Calculated properties

| Crystal | Symmetry | System | Theory | Remark | Result |
|---|---|---|---|---|---|
| cadmium hafnate | R-3 | +1.6% biaxial strain in the (10-10) plane | PBEsol | - | lowest zone-centre optic mode frequency (negative when imaginary) 96.75 1/cm |
| Fe2Co | Cmmm | - | HSE06 | - | mean atomic volume 11.9 Å^3/atom |
| PbMgC2O6 | R-3 | - | HISS | doubtful | average electron effective mass 1.38 mₑ |
| intermetallic Hf2MoAg | P4/mmm | - | HSE06 | without LO-TO splitting | highest-frequency Γ mode without LO–TO splitting 207 1/cm |